DFT results

PET-OMat-S (machine-learned potential) gives the (11-20) facet of MgCd2SeTe2 in P3m1, trigonal (slab thickness = 6.8 Å) a surface energy of 0.26 J/m2.
PET-OMat-S (machine-learned potential) predicts that the (11-20) facet of MoTaCN in P3m1, trigonal (slab thickness = 4.4 Å) has a surface energy of 2.38 J/m2.
SevenNet-l3i5 (machine-learned potential) gives the (110) facet of cubic GaP (slab thickness = 9.6 Å) a surface energy of 0.67 J/m2. In the lab, the (110) surface of GaP (F-43m) shows a surface energy of 1.9 J/m² (zinc-blende, (110) face).
PBE gives the (10-10) facet of PbCa2F6 in P-3m1, trigonal (slab thickness = 7.0 Å) a surface energy of 0.50 J/m2.
r2SCAN predicts that the (110) surface of W4Mo3 in I4/mmm (6.7 Å film) has a surface energy of 3.43 J/m2.
PET-OMat-S (machine-learned potential) predicts that the (001) surface of VS in Pnma (11.4 Å film) has a surface energy of 0.92 J/m2.
r2SCAN predicts that the (11-20) facet of Sn4C3Ge in P3m1, trigonal (slab thickness = 9.4 Å) (remark: doubtful: it includes the strain energy of another functional's geometry) has a surface energy of 0.95 J/m2.
PET-OMat-S+D3(BJ) (machine-learned potential) predicts that the (11-20) facet of ordered In0.2Ga0.4Al0.4P in R3m, rhombohedral (slab thickness = 5.9 Å) has a surface energy of 1.03 J/m2.
LDA predicts that the (110) surface of α-Bi2Pd in C2/m (8.2 Å film) (remark: doubtful: it includes the strain energy of another functional's geometry) has a surface energy of 0.90 J/m2.
PBEsol gives the (001) surface of InBi in P4/nmm (9.7 Å film) a surface energy of 0.29 J/m2.
PBE+D3 predicts that the (11-20) facet of ordered Na0.5Li0.5AlS2 in P3m1, trigonal (slab thickness = 9.6 Å) (remark: doubtful: it includes the strain energy of another functional's geometry) has a surface energy of 0.23 J/m2.
PBE predicts that the (11-20) surface of BaSrNF in R3m (7.7 Å film) has a surface energy of 0.62 J/m2.